{"formula": "the gas-phase reaction InMe2Cl → InMe2 + Cl", "xc": "a collision-limit estimate on PBE0-D3(BJ)", "remark": "not checked against measurements", "log10 of the upper-bound first-order rate constant (s⁻¹) in the high-pressure limit at 200 °C": -29.2, "log10 of the upper-bound first-order rate constant (s⁻¹) in the high-pressure limit at 300 °C": -21.1, "log10 of the upper-bound first-order rate constant (s⁻¹) in the high-pressure limit at 400 °C": -15.4}
{"formula": "gas-phase reaction In(CH2tBu)Cl2 → InCl2 + CH2tBu", "xc": "a collision-limit estimate on ωB97M(2)//PBE0-D3(BJ)", "remark": "not checked against measurements", "log10 of the upper-bound first-order rate constant (s⁻¹) in the high-pressure limit at 200 °C": -9.2, "log10 of the upper-bound first-order rate constant (s⁻¹) in the high-pressure limit at 300 °C": -4.1, "log10 of the upper-bound first-order rate constant (s⁻¹) in the high-pressure limit at 400 °C": -0.5}
{"formula": "gas-phase reaction BCl3 → BCl2 + Cl", "xc": "a collision-limit estimate on CCSD(T)//PBE0-D3(BJ)", "remark": "not checked against measurements", "log10 of the upper-bound first-order rate constant (s⁻¹) in the high-pressure limit at 200 °C": -36.4, "log10 of the upper-bound first-order rate constant (s⁻¹) in the high-pressure limit at 300 °C": -27.0, "log10 of the upper-bound first-order rate constant (s⁻¹) in the high-pressure limit at 400 °C": -20.4}
{"formula": "gas-phase reaction TaMeF4 → TaF4 + Me", "xc": "a collision-limit estimate on ωB97M(2)//PBE0-D3(BJ)", "remark": "not checked against measurements", "log10 of the upper-bound first-order rate constant (s⁻¹) in the high-pressure limit at 200 °C": -14.4, "log10 of the upper-bound first-order rate constant (s⁻¹) in the high-pressure limit at 300 °C": -8.8, "log10 of the upper-bound first-order rate constant (s⁻¹) in the high-pressure limit at 400 °C": -4.8}
{"formula": "the gas-phase reaction Zr(MeCp)F3 → Zr(MeCp)F2 + F", "xc": "a collision-limit estimate on ωB97M(2)//PBE0-D3(BJ)", "remark": "not checked against measurements", "log10 of the upper-bound first-order rate constant (s⁻¹) in the high-pressure limit at 200 °C": -51.5, "log10 of the upper-bound first-order rate constant (s⁻¹) in the high-pressure limit at 300 °C": -39.6, "log10 of the upper-bound first-order rate constant (s⁻¹) in the high-pressure limit at 400 °C": -31.1}
{"formula": "gas-phase reaction Nb(NtBu)(NEtMe)3 → Nb(NtBu)(NEtMe)2 + NEtMe", "xc": "a collision-limit estimate on PBE0-D3(BJ)", "remark": "not checked against measurements", "log10 of the upper-bound first-order rate constant (s⁻¹) in the high-pressure limit at 200 °C": -16.6, "log10 of the upper-bound first-order rate constant (s⁻¹) in the high-pressure limit at 300 °C": -10.1, "log10 of the upper-bound first-order rate constant (s⁻¹) in the high-pressure limit at 400 °C": -5.5}
{"formula": "gas-phase reaction GeF4 → GeF3 + F", "xc": "a collision-limit estimate on PBE0-D3(BJ)", "remark": "not checked against measurements", "log10 of the upper-bound first-order rate constant (s⁻¹) in the high-pressure limit at 200 °C": -36.9, "log10 of the upper-bound first-order rate constant (s⁻¹) in the high-pressure limit at 300 °C": -27.3, "log10 of the upper-bound first-order rate constant (s⁻¹) in the high-pressure limit at 400 °C": -20.6}
{"formula": "gas-phase reaction NbO(NEtMe)3 → NbO(NEtMe)2 + NEtMe", "xc": "a collision-limit estimate on PBE0-D3(BJ)", "remark": "not checked against measurements", "log10 of the upper-bound first-order rate constant (s⁻¹) in the high-pressure limit at 200 °C": -16.3, "log10 of the upper-bound first-order rate constant (s⁻¹) in the high-pressure limit at 300 °C": -9.8, "log10 of the upper-bound first-order rate constant (s⁻¹) in the high-pressure limit at 400 °C": -5.2}
{"formula": "gas-phase reaction TaCl3(OH)2 → TaCl3(OH) + OH", "xc": "a collision-limit estimate on PBE0-D3(BJ)", "remark": "not checked against measurements", "log10 of the upper-bound first-order rate constant (s⁻¹) in the high-pressure limit at 200 °C": -28.3, "log10 of the upper-bound first-order rate constant (s⁻¹) in the high-pressure limit at 300 °C": -20.2, "log10 of the upper-bound first-order rate constant (s⁻¹) in the high-pressure limit at 400 °C": -14.5}
{"formula": "the gas-phase reaction ScCp2(vinyl) → ScCp2 + vinyl", "xc": "a collision-limit estimate on ωB97M(2)//PBE0-D3(BJ)", "remark": "not checked against measurements", "log10 of the upper-bound first-order rate constant (s⁻¹) in the high-pressure limit at 200 °C": -15.0, "log10 of the upper-bound first-order rate constant (s⁻¹) in the high-pressure limit at 300 °C": -9.0, "log10 of the upper-bound first-order rate constant (s⁻¹) in the high-pressure limit at 400 °C": -4.8}
{"formula": "the gas-phase reaction BCl2(NEtMe) → BCl2 + NEtMe", "xc": "a collision-limit estimate on ωB97M(2)//PBE0-D3(BJ)", "remark": "not checked against measurements", "log10 of the upper-bound first-order rate constant (s⁻¹) in the high-pressure limit at 200 °C": -38.5, "log10 of the upper-bound first-order rate constant (s⁻¹) in the high-pressure limit at 300 °C": -28.3, "log10 of the upper-bound first-order rate constant (s⁻¹) in the high-pressure limit at 400 °C": -21.2}
{"formula": "gas-phase reaction GeCl(NH2)3 → Ge(NH2)3 + Cl", "xc": "a collision-limit estimate on PBE0-D3(BJ)", "remark": "not checked against measurements", "log10 of the upper-bound first-order rate constant (s⁻¹) in the high-pressure limit at 200 °C": -28.3, "log10 of the upper-bound first-order rate constant (s⁻¹) in the high-pressure limit at 300 °C": -20.4, "log10 of the upper-bound first-order rate constant (s⁻¹) in the high-pressure limit at 400 °C": -14.9}
{"formula": "gas-phase reaction SiMe3(OEt) → SiMe3 + OEt", "xc": "a collision-limit estimate on PBE0-D3(BJ)", "remark": "not checked against measurements", "log10 of the upper-bound first-order rate constant (s⁻¹) in the high-pressure limit at 200 °C": -31.0, "log10 of the upper-bound first-order rate constant (s⁻¹) in the high-pressure limit at 300 °C": -22.1, "log10 of the upper-bound first-order rate constant (s⁻¹) in the high-pressure limit at 400 °C": -15.9}
{"formula": "gas-phase reaction MoF2(OH)3 → MoF2(OH)2 + OH", "xc": "a collision-limit estimate on ωB97M-V//PBE0-D3(BJ)", "remark": "not checked against measurements", "log10 of the upper-bound first-order rate constant (s⁻¹) in the high-pressure limit at 200 °C": -17.6, "log10 of the upper-bound first-order rate constant (s⁻¹) in the high-pressure limit at 300 °C": -11.3, "log10 of the upper-bound first-order rate constant (s⁻¹) in the high-pressure limit at 400 °C": -6.8}
{"formula": "the gas-phase reaction [InCl2I]2 → 2 InCl2I", "xc": "a collision-limit estimate on ωB97M(2)//PBE0-D3(BJ)", "remark": "not checked against measurements", "log10 of the upper-bound first-order rate constant (s⁻¹) in the high-pressure limit at 200 °C": 5.2, "log10 of the upper-bound first-order rate constant (s⁻¹) in the high-pressure limit at 300 °C": 7.6, "log10 of the upper-bound first-order rate constant (s⁻¹) in the high-pressure limit at 400 °C": 9.4}
{"formula": "gas-phase reaction CoI2 → CoI + I", "xc": "a collision-limit estimate on CCSD(T)//PBE0-D3(BJ)", "remark": "not checked against measurements; spin-orbit coupling is treated only roughly; a large T1 diagnostic", "log10 of the upper-bound first-order rate constant (s⁻¹) in the high-pressure limit at 200 °C": -16.8, "log10 of the upper-bound first-order rate constant (s⁻¹) in the high-pressure limit at 300 °C": -11.0, "log10 of the upper-bound first-order rate constant (s⁻¹) in the high-pressure limit at 400 °C": -7.0}
{"formula": "gas-phase reaction [NbI5]2 → 2 NbI5", "xc": "a collision-limit estimate on PBE0-D3(BJ)", "remark": "not checked against measurements; at the collision or kT/h limit", "log10 of the upper-bound first-order rate constant (s⁻¹) in the high-pressure limit at 300 °C": 13.1}
{"formula": "gas-phase reaction [ZnH(OEt)]2 → 2 ZnH(OEt)", "xc": "a collision-limit estimate on PBE0-D3(BJ)", "remark": "not checked against measurements", "log10 of the upper-bound first-order rate constant (s⁻¹) in the high-pressure limit at 200 °C": 1.5, "log10 of the upper-bound first-order rate constant (s⁻¹) in the high-pressure limit at 300 °C": 4.5, "log10 of the upper-bound first-order rate constant (s⁻¹) in the high-pressure limit at 400 °C": 6.7}
{"formula": "the gas-phase reaction AsH2(NEt2) → AsH2 + NEt2", "xc": "a collision-limit estimate on ωB97M(2)//PBE0-D3(BJ)", "remark": "not checked against measurements", "log10 of the upper-bound first-order rate constant (s⁻¹) in the high-pressure limit at 200 °C": -6.2, "log10 of the upper-bound first-order rate constant (s⁻¹) in the high-pressure limit at 300 °C": -1.9, "log10 of the upper-bound first-order rate constant (s⁻¹) in the high-pressure limit at 400 °C": 1.1}
{"formula": "gas-phase reaction Sn(guan)2 → Sn(guan) + guan", "case": "guan: N,N'-diisopropyl-2-dimethylamidoguanidinato", "xc": "a collision-limit estimate on ωB97M(2)//PBE0-D3(BJ)", "remark": "not checked against measurements", "log10 of the upper-bound first-order rate constant (s⁻¹) in the high-pressure limit at 200 °C": -11.6, "log10 of the upper-bound first-order rate constant (s⁻¹) in the high-pressure limit at 300 °C": -5.7, "log10 of the upper-bound first-order rate constant (s⁻¹) in the high-pressure limit at 400 °C": -1.6}
{"formula": "gas-phase reaction WPhF5 → WF5 + Ph", "xc": "a collision-limit estimate on ωB97M(2)//PBE0-D3(BJ)", "remark": "not checked against measurements", "log10 of the upper-bound first-order rate constant (s⁻¹) in the high-pressure limit at 200 °C": -7.8, "log10 of the upper-bound first-order rate constant (s⁻¹) in the high-pressure limit at 300 °C": -3.0, "log10 of the upper-bound first-order rate constant (s⁻¹) in the high-pressure limit at 400 °C": 0.3}
{"formula": "gas-phase reaction GeCl3(Me-amd) → GeCl2(Me-amd) + Cl", "case": "Me-amd: N,N'-dimethylacetamidinato", "xc": "a collision-limit estimate on CCSD(T)//PBE0-D3(BJ)", "remark": "not checked against measurements", "log10 of the upper-bound first-order rate constant (s⁻¹) in the high-pressure limit at 200 °C": -22.8, "log10 of the upper-bound first-order rate constant (s⁻¹) in the high-pressure limit at 300 °C": -15.7, "log10 of the upper-bound first-order rate constant (s⁻¹) in the high-pressure limit at 400 °C": -10.8}
{"formula": "gas-phase reaction Zr(NMe2)3(OiPr) → Zr(NMe2)3 + OiPr", "xc": "a collision-limit estimate on ωB97M(2)//PBE0-D3(BJ)", "remark": "not checked against measurements", "log10 of the upper-bound first-order rate constant (s⁻¹) in the high-pressure limit at 200 °C": -35.7, "log10 of the upper-bound first-order rate constant (s⁻¹) in the high-pressure limit at 300 °C": -26.1, "log10 of the upper-bound first-order rate constant (s⁻¹) in the high-pressure limit at 400 °C": -19.3}
{"formula": "gas-phase reaction SnH2(thf) → SnH2 + THF", "case": "thf: tetrahydrofuran", "xc": "a collision-limit estimate on ωB97M(2)//PBE0-D3(BJ)", "remark": "not checked against measurements", "log10 of the upper-bound first-order rate constant (s⁻¹) in the high-pressure limit at 200 °C": 8.7, "log10 of the upper-bound first-order rate constant (s⁻¹) in the high-pressure limit at 300 °C": 10.0, "log10 of the upper-bound first-order rate constant (s⁻¹) in the high-pressure limit at 400 °C": 11.0}